Computed values

Calculations on NiSi (MnP-type), (111) twin boundary, Co on Ni site (substituting for Ni 1.6 Å from the boundary plane, one solute atom per 1.14 nm²) with r2SCAN meta-GGA (remark: not checked against measurements) yield an E_seg relative to a substitutional site in bulk NiSi (negative if bound) of 0.41 eV.